According to r2SCAN, a Ga atom (bonded to 4 O; 3.44 Å from the defect) at interstitial H (charge -1; as a hydroxyl; nearest metals Zn at 2.5 Å, Zn at 2.6 Å, In at 2.6 Å, In at 2.8 Å and Ga at 2.9 Å) in a-InGaZnO4 (remark: not checked against measurements; a learned potential made the glass; metals trap two of the electrons, and in HSE06 such forms are almost never as stable as charge +1; includes a lasting rearrangement of the glass; without the cell's charged background, about 0.2 eV higher per unit of positive charge; with the core hole its sign may differ) has a Ga 1s XPS binding energy shift (initial-state approximation) referenced to the mean of all Ga sites in the defect-free film of 0.04 eV and an initial-state ΔBE(Ga 1s) vs. the same atom without the defect of -0.12 eV.